Computed values

Y2Zr4C3N3 (No. 164); DFT (r2SCAN); bulk modulus 214 GPa
TiRh3Al2 (No. 164); DFT (r2SCAN); bulk modulus 214 GPa